When O_i in amorphous InGaZnO₄ with a low mass density of 5.24 g/cm³ (at a site where it rests at charge 0 as a peroxide ion, with O bonded to Ga at 1.99 Å, In at 2.21 Å, and O bonded to Zn at 2.07 Å, In at 2.25 Å, Zn at 2.29 Å, Fermi level at the conduction band minimum, against ½O2) is calculated with HSE06 (relaxed in HSE06) (remark: a learned potential made the glass; not checked against measurements, and a related check on crystals missed; one site in one model), the formation energy (charge 0) is 0.80 eV. When MoF₂ on Mo(321) is calculated with rev-vdW-DF2 (remark: this method missed its lab check; some starts fell apart, so it may be short-lived), the formation energy (against Mo(s), HF(g) and H2(g)) is -2.44 eV. When CH3NC(CH3)O adsorbed on Ru(10-11) is calculated with RPBE//rev-vdW-DF2 (remark: the same calculation in rev-vdW-DF2 missed its lab check), the formation energy (against CH4(g), NH3(g), H2O(g) and H2(g)) is 3.44 eV.